{"formula": "Hf2NiZn3", "sg": "Pmm2", "xc": "DFT (r2SCAN)", "interband ε2 (0.5 eV)": 79, "interband ε2 (0.75 eV)": 36, "interband ε2 (1 eV)": 33, "interband ε2 (1.25 eV)": 25, "interband ε2 (1.5 eV)": 17, "interband ε2 (2 eV)": 15}
{"formula": "Al3TiN4 (aluminum titanium nitride)", "sg": "Pm-3m", "xc": "DFT (r2SCAN)", "interband ε2 (3 eV)": 0.71, "interband ε2 (5 eV)": 1.9}
{"formula": "AuGaGe (gold gallium germanide)", "sg": "P63mc", "xc": "DFT (r2SCAN)", "interband ε2 (0.5 eV)": 39, "interband ε2 (0.75 eV)": 37, "interband ε2 (1 eV)": 26, "interband ε2 (1.25 eV)": 21, "interband ε2 (1.5 eV)": 15, "interband ε2 (2 eV)": 16}
{"formula": "Sr2PtSn6 intermetallic", "sg": "Amm2", "xc": "DFT (r2SCAN)", "interband ε2 (0.5 eV)": 38, "interband ε2 (0.75 eV)": 30, "interband ε2 (1 eV)": 29, "interband ε2 (1.25 eV)": 21, "interband ε2 (1.5 eV)": 18, "interband ε2 (2 eV)": 16}
{"formula": "ZrPtZnIn intermetallic", "sg": "F-43m", "xc": "DFT (r2SCAN)", "interband ε2 (0.5 eV)": 2.8, "interband ε2 (0.75 eV)": 4.6, "interband ε2 (1 eV)": 4.3, "interband ε2 (1.25 eV)": 10, "interband ε2 (1.5 eV)": 36, "interband ε2 (2 eV)": 15}
{"formula": "SrLaI4 (strontium lanthanum iodide)", "sg": "C2/c", "xc": "r2SCAN+rVV10", "interband ε2 (3 eV)": 0.22, "interband ε2 (5 eV)": 5.2}
{"formula": "PaSc2Co2", "sg": "Immm", "xc": "DFT (r2SCAN)", "interband ε2 (0.5 eV)": 35, "interband ε2 (0.75 eV)": 27, "interband ε2 (1 eV)": 25, "interband ε2 (1.25 eV)": 28, "interband ε2 (1.5 eV)": 28, "interband ε2 (2 eV)": 29}
{"formula": "Sc6Ru5Zn intermetallic", "sg": "Immm", "xc": "DFT (r2SCAN)", "interband ε2 (3 eV)": 13, "interband ε2 (5 eV)": 12}
{"formula": "WTeSe", "sg": "C2/m", "xc": "r2SCAN+rVV10", "interband ε2 (3 eV)": 11, "interband ε2 (5 eV)": 12}
{"formula": "Pd7Pt2Bi2", "sg": "Imm2", "xc": "DFT (r2SCAN)", "interband ε2 (3 eV)": 11, "interband ε2 (5 eV)": 6.6}
{"formula": "Fe2PtCu intermetallic", "sg": "P4/mmm", "xc": "DFT (r2SCAN)", "interband ε2 (3 eV)": 13, "interband ε2 (5 eV)": 6.6}
{"formula": "La8Ir3AuTe4 (lanthanum iridium gold telluride)", "sg": "R-3m", "xc": "r2SCAN+rVV10", "interband ε2 (0.5 eV)": 20, "interband ε2 (0.75 eV)": 14, "interband ε2 (1 eV)": 11, "interband ε2 (1.25 eV)": 11, "interband ε2 (1.5 eV)": 6.7, "interband ε2 (2 eV)": 5.4}
{"formula": "BaPt6Al12", "sg": "R-3m", "xc": "DFT (r2SCAN)", "interband ε2 (3 eV)": 18, "interband ε2 (5 eV)": 7.1}
{"formula": "Mg2Ir5GaSi2 (magnesium iridium gallium silicide)", "sg": "P4/mbm", "xc": "DFT (r2SCAN)", "interband ε2 (0.5 eV)": 87, "interband ε2 (0.75 eV)": 43, "interband ε2 (1 eV)": 26, "interband ε2 (1.25 eV)": 23, "interband ε2 (1.5 eV)": 19, "interband ε2 (2 eV)": 14}
{"formula": "Y2Ru5Ga9", "sg": "I4/mmm", "xc": "DFT (r2SCAN)", "interband ε2 (3 eV)": 13, "interband ε2 (5 eV)": 13}
{"formula": "Sr3Y4S8 (strontium yttrium sulfide)", "sg": "C2/m", "xc": "r2SCAN+rVV10", "interband ε2 (0.5 eV)": 0.95, "interband ε2 (0.75 eV)": 1.4, "interband ε2 (1 eV)": 0.83, "interband ε2 (1.25 eV)": 0.55, "interband ε2 (1.5 eV)": 0.65, "interband ε2 (2 eV)": 0.52}